{"formula": "Ti2WGe2Si4", "sg": "C222", "xc": "PBEsol", "ΘD (elastic) [K]": 598.1}
{"formula": "GaAl4N5", "sg": "Imm2", "xc": "PET-OMat-S+D3(BJ) (machine-learned potential)", "ΘD (elastic) [K]": 843.1}
{"formula": "CaPb2SnTe4", "sg": "P4/mmm", "xc": "HSE06", "ΘD (elastic) [K]": 201.9}
{"formula": "hcp Sr", "sg": "P63/mmc", "xc": "r²SCAN", "ΘD (elastic) [K]": 140.1, "observed": "Sr (fcc, Fm-3m): Debye temperature 147 K"}
{"formula": "CsRbLi2Se2", "sg": "P4mm", "xc": "PBEsol", "ΘD (elastic) [K]": 197.0}
{"formula": "K2Li2SeTe", "sg": "P4mm", "xc": "PBEsol", "ΘD (elastic) [K]": 238.2}
{"formula": "Ga2Al3Sb5", "sg": "C2", "xc": "PET-OMAD-S (machine-learned potential)", "ΘD (elastic) [K]": 262.1}
{"formula": "AsNO", "sg": "I212121", "xc": "r²SCAN", "ΘD (elastic) [K]": 371.6}
{"formula": "CaZrZnGa", "sg": "F-43m", "xc": "PBEsol", "ΘD (elastic) [K]": 325.2}
{"formula": "MgCd3Hg2S6", "sg": "P3m1", "xc": "N12", "ΘD (elastic) [K]": 215.3}
{"formula": "NaBe4As3", "sg": "R-3m", "xc": "PBEsol", "ΘD (elastic) [K]": 440.4}
{"formula": "YNaOS", "sg": "R-3m", "xc": "PBEsol", "ΘD (elastic) [K]": 396.4}